First-principles data

ZrWGe2Si2 (Amm2) / r2SCAN+SOC (remark: doubtful: it includes the strain energy of another functional's geometry) / formation energy: -0.14 eV/atom
InS, free-standing 2D crystal / HSE06 / electron affinity: 4.17 eV
AlGaSb2 (P3m1), 2 + 2 superlattice / r2SCAN+rVV10 / calculated band gap: 0.68 eV
GeSb2S4, sheet / HSE06 / calculated smallest direct gap: 0.665 eV
SrS2 (I4/mmm) / GGA-PBEsol / electron effective mass: 0.91 m_e
MnCoAs4 (P2/m) / GGA-PBEsol / formation energy: -0.33 eV/atom
RbLaHfZrO6 (Cm), 1 + 1 superlattice / HSE06@PBE / calculated band gap: 5.25 eV
ZrNBr, sheet / PET-OMat-S+D3(BJ) (machine-learned potential) / formation energy: -1.86 eV/atom